Simulation summary

According to DFT-r2SCAN, the (101̄1) CrV₄ surface (space group R3̄m, no. 166) (13.8 Å film) has a D(E) averaged from about 0.2 eV below to about 0.2 eV above E_F of 1.183 states/eV per atom.